DFT results

With PBEsol on r2SCAN geometries, we obtain for Cd_Ga at the ESF on the (0001) plane in GaN (gallium nitride) (No. 186) (q = -1) (remark: not checked against measurements) a dopant segregation energy at the site closest to the fault plane, taken from the side of the polar fault with the lower dopant energy, negative values meaning segregation is favored of 0.182 eV and a dopant segregation energy at the most favorable site near the fault, taken from the side of the polar fault with the lower dopant energy, negative values meaning segregation is favored of 0.023 eV.
With r2SCAN+rVV10, we obtain for a shorted capacitor of tetragonal (P4mm) BaTiO3 (001) between SrO-ended SrMoO3(001) electrodes (17 cation planes thick, ending in TiO2, cubic perovskite SrMoO3 strained to fit the film, abrupt single-domain model, at the interface that the polarization points away from) (remark: not checked against measurements) an interfacial Ti–O contact density (Ti in the film, O in the electrode) of 6.4 per nm², a min. contact length (film Ti to electrode O) of 2.01 Å, a mean contact distance between the film's titanium and the electrode's oxygen atoms of 2.01 Å, an interfacial O–Sr contact density (O in the film, Sr in the electrode) of 25.4 per nm², a min. contact length (film O to electrode Sr) of 2.65 Å and a mean contact distance between the film's oxygen and the electrode's strontium atoms of 2.65 Å.
Calculations on a freestanding 1.4 nm (110) film of CoAl (cobalt aluminide) (No. 221) (7 ML, T = 300 K, I ∥ [001], atomic-sphere projection) with GGA-PBEsol yield a fraction of the ballistic conductance carried by layer 1 from the top (Al/Co) of 24.6 %, a fraction of the ballistic conductance carried by layer 2 from the top (Al/Co) of 12.6 %, a fraction of the ballistic conductance carried by layer 3 from the top (Al/Co) of 9.0 % and a fraction of the ballistic conductance carried by layer 4 from the top (Al/Co) of 7.6 %.
With r2SCAN+rVV10, we obtain for the reaction Si-H* + BuSH → Si-SBu* + H2 (BuSH = butanethiol) on H/4H-SiC(0001) (one H on every first-layer Si) (in-plane cell area 0.98 nm²) (remark: on the hexagonally stacked one of this polytype's two terraces) a Bader partial charge on the reacting Si atom in the transition-state structure of 2.72 e and a Bader partial charge on the reacting S atom in the transition-state structure of -0.36 e.